Calculations on the recoil ejection of Mo from the surface of F/Mo(100) at a coverage of 2.5 atoms/nm² (0 K, 0.79 nm² cell, one trajectory: Mo kicked outward along the normal with 7.291 eV, 9 Mo-Mo and 1 Mo-F bonds to the surface, 1.70 Å below the topmost atom) with r2SCAN molecular dynamics yield a displacement of Mo along the outward surface normal after 15.09 fs of 0.55 Å, a displacement of Mo along the outward surface normal after 32.52 fs of 1.08 Å, a displacement of Mo along the outward surface normal after 51.47 fs of 1.56 Å, a displacement of Mo along the outward surface normal after 71.09 fs of 2.00 Å, a displacement of Mo along the outward surface normal after 100.51 fs of 2.55 Å and a displacement of Mo along the outward surface normal after 133.2 fs of 3.04 Å.